First-principles data

Crystal & Symmetry & Theory & Formation energy per atom [eV/atom] \\
\hline
SrRh4Sb12 & Im-3 & DFT-r2SCAN & -0.50 \\